Simulation summary

| Formula | Space group | System | Method | Remark | Result |
|---|---|---|---|---|---|
| PtAl | P213 | free-standing wire, 0.55 nm across and running along [100],, 8 atoms per repeat, as Al4Pt4 | PBEsol on rescaled r²SCAN geometries | this method missed its lab check on elements' work functions; partly reconstructed from the ideal cut | Φ 4.51 eV |
| clean Cu(111) surface | - | inhibitor layer of butanethiol (bound by BuSH → C4H9S* + ½ H2), 1.48 nm² cell, 0.7 molecules per nm² | r²SCAN+rVV10 | - | workfunction 4.30 eV |
| WSi2 | I4/mmm | free-standing wire, 0.95 nm across and running along [110],, 24 atoms per repeat, as W8Si16 | RPBE on rescaled r²SCAN geometries | this method missed its lab check on elements' work functions; partly reconstructed from the ideal cut | Φ 4.24 eV |
| Cl/ε-TaN(10-11) (atomic adlayer, N-terminated substrate) | - | 1.12 nm² cell | rev-vdW-DF2 | - | work function for an areal density of 7.1 adsorbates per nm² 5.88 eV; mean atoms-in-molecules (Bader) net charge per adsorbate at 7.1 per square nanometre -0.55 e; work function for an areal density of 8.0 adsorbates per nm² 5.81 eV; mean atoms-in-molecules (Bader) net charge per adsorbate at 8.0 per square nanometre -0.55 e; work function for an areal density of 8.9 adsorbates per nm² 5.70 eV; mean atoms-in-molecules (Bader) net charge per adsorbate at 8.9 per square nanometre -0.54 e |
| an adlayer of SiH on Mo/Si-terminated tetragonal MoSi2(110) | - | 1.25 nm² cell | rev-vdW-DF2 | at best metastable in rev-vdW-DF2 | work function for an areal density of 11.2 adsorbates per nm² 4.70 eV; mean atoms-in-molecules (Bader) net charge per adsorbate at 11.2 per square nanometre -0.04 e |
| Ru | P63/mmc | freestanding 1.41 nm (10-10) film, 12 atomic layers, both faces Ru-terminated and cut 0.78 Å above the next layer | RPBE on rescaled r²SCAN geometries | this method missed its lab check on elements' work functions | Φ 4.60 eV |
| molybdenum (110) surface with a half-monolayer (2×1) oxygen overlayer in threefold hollow sites, after adsorption of 10.7 chlorine atoms per square nanometer | - | 1.12 nm² cell | RPBE//r²SCAN+rVV10 | a rebuilt layer, which a real surface needn't reach; r2SCAN+rVV10 missed its lab check on level shifts | electron work function 5.91 eV; change in work function from the unmodified surface 1.01 eV |
| Nb | Im-3m | free-standing 0.94 nm thick (110) film, 4 atomic layers | RPBE on rescaled r²SCAN geometries | this method missed its lab check on elements' work functions | Φ 4.37 eV |